Crystal; Symmetry; Case; Method; Remark; Fault energy per unit area [mJ/m²]; Unrelaxed fault energy [mJ/m²]
Ga1 N1; P6_3mc, no. 186; four-layer ABC-stacked (cubic) inclusion on (0001), for the pair of bounding faces; r2SCAN; not checked against measurements; 107; 108